Simulation summary

At the B2GP-PLYP-D3(BJ)//ωB97X-D3(BJ) level, the gas-phase dissociative electron attachment e⁻ + MoOFCl → MoOCl⁻ + F (remark: not checked against measurements; a ground state's spin is unsure) shows a thermochemical threshold energy at 0 K of 4.18 eV.

According to r2SCAN + harmonic transition-state theory, diffusion of interstitial hydrogen in Ti2CN [I4_1/amd] (slowest axis, which lies in the (001) plane, without tunneling correction) (remark: not checked against measurements; most of the impurity would be trapped at vacancies, so a measured diffusivity would be lower) has a log10 of the diffusivity in m²/s (100 °C) of -13.0, a log10 of the diffusivity in m²/s (400 °C) of -10.2, a log10 of the diffusivity in m²/s (800 °C) of -8.9, an activation energy of diffusion (Arrhenius slope at 400 °C) of 0.46 eV and a log10 of the diffusion prefactor D0 in m²/s (400 °C) of -6.7.

According to DFT (LDA), ZrO2 in the tetragonal P42/nmc structure with Sc replacing 6.25% of the cations, charge-balanced by vacancies on 1.56% of the O sites (in-plane lattice fixed to the polar phase's (111) plane at +1% biaxial strain, most stable orientation of this phase, one Zr30Sc2O63 special quasirandom structure) (remark: the same calculation in r2SCAN+rVV10 missed its lab check) has a mean static permittivity (at fixed strain) of 41.5, a static permittivity normal to the film (at fixed strain, with its fourfold axis at about 55° to the film's normal) of 32.4, a lowest principal static permittivity (at fixed strain) of 20.8, a middle principal static permittivity (at fixed strain) of 42.4 and a highest principal static permittivity (at fixed strain) of 61.4.

At the rev-vdW-DF2 level, the reaction Ti(Cp)* + H* → Ti* + CpH* on Si-terminated TiSi(210) (axes b < c < a) (remark: this method missed its lab check; a lower minimum lies just before the saddle; only an estimate, as no saddle converged) shows an activation barrier from the separately adsorbed reactants of 2.81 eV.

According to LAK + Boltzmann transport with a constant mean free path, LuRh [Pm-3m] (structure optimized with r2SCAN) (remark: not checked against measurements) has a transverse orbital magnetoresistance Δρ/ρ (averaged over three axes, with field times mean free path at 100 T nm) of 3.5 %, a transverse orbital magnetoresistance Δρ/ρ (averaged over three axes, with field times mean free path at 1000 T nm) of 66 %, a longitudinal orbital magnetoresistance Δρ/ρ (averaged over three axes, with field times mean free path at 100 T nm) of 0.30 % and a longitudinal orbital magnetoresistance Δρ/ρ (averaged over three axes, with field times mean free path at 1000 T nm) of 3.6 %.

According to DFT (r2SCAN), the fluorine–phosphorus complex (F(C)–P(Si)) in 4H-SiC [P6_3mc] (4H polytype, charge +2, on the C site with 4 Si at 1.89 Å and the Si site with 4 C at 1.89 to 1.90 Å, atom: F with 2 Si at 1.83 to 1.84 Å, part of the defect) has a Bader charge of F (ground state) of -0.98 e.

At the ωB97M-V//r2SCAN+rVV10 level, the reaction EtOH → OEt* + H* (by O-H scission, opening one of the surface's Si-O bonds; EtOH = ethanol) on methyl-functionalized amorphous SiO2 (model of SiOCH) with 2.8 Si-CH3/nm² and 1.4 OH/nm² (1.45 nm² of surface per supercell) (remark: r2SCAN+rVV10 missed its lab check on barriers; one patch of a glass that a learned potential made; the slab may have a lower form) shows an activation barrier (from the adsorbed state) of 0.97 eV and a transition-state energy (relative to the separated reactants) of 0.20 eV.

According to LAK ΔSCF on r2SCAN geometries, a metal with a share of the trapped electrons at an O vacancy holding one H (charge -1; with two electrons trapped on metals) in amorphous InGaZnO4 (remark: not checked against measurements; a learned potential made the glass; without the cell's charged background, about 0.2 eV higher per unit of positive charge; some sites may ionize in a larger cell; some sites include a lasting rearrangement of the glass; most sites are probably less stable than at charge +1) has a core-level Zn 2p binding-energy shift (relative to its element's mean in the defect-free film, mean over 19 sites where that is Zn) of -0.10 eV, a core-level Zn 2p binding-energy shift (relative to its element's mean in the defect-free film, lowest of 19 sites where that is Zn) of -0.65 eV, a core-level Zn 2p binding-energy shift (relative to its element's mean in the defect-free film, highest of 19 sites where that is Zn) of 0.50 eV, a core-level Zn 2p binding-energy shift (relative to its element's mean in the defect-free film, mean over the 3 sites where it's bonded to 2 O and 1 H) of 0.35 eV, a core-level Zn 2p binding-energy shift (relative to its element's mean in the defect-free film, mean over the 12 sites where it's bonded to 3 O) of -0.20 eV and a core-level Zn 2p binding-energy shift (relative to its element's mean in the defect-free film, mean over the 3 sites where it's bonded to 4 O) of -0.28 eV.

According to LC-ωPBE-D3(BJ)/SMD//B3LYP-D4, the reaction HF + Ge(OH)2(OGeH3)2 → GeH3(OH) + GeF(OH)2(OGeH3) in aqueous solution (in pure water, 1 M undissociated molecules, continuum solvation only) (remark: checked against only a few measurements; the continuum hydrates HF too weakly) has a Gibbs energy of reaction at 25 °C of -21.8 kJ/mol.

According to rev-vdW-DF2, the Al(CH3)3 adsorbate on a NiAl(110) slab with Al/Ni termination and 3.7 preadsorbed C5H5 per nm² (slab area 1.64 × 10⁻¹⁴ cm² per cell) (remark: it may split as it lands) has a net Bader charge on the adsorbate of -0.01 e, a work function change on adsorption of 0.41 eV and a highest harmonic wavenumber of the adsorbate of 2993 cm-1.

At the rev-vdW-DF2 level, the step in which adsorbed H2O and adsorbed Cl react to give adsorbed HCl and adsorbed OH on Ir(111) (remark: not checked against measurements) shows a reaction energy (each species adsorbed separately) of 1.40 eV.

According to G0W0 from r2SCAN + r2SCAN relaxation energies, interstitial Mo in InAl7N8 [Cm] (an ordered alloy) (remark: a lower state may be missing; less sure for a partly filled d or f shell; the host's gap may be too narrow; not converged with the cell's size; not checked against measurements) has a transition level above valence band (+1/0) of 4.22 eV.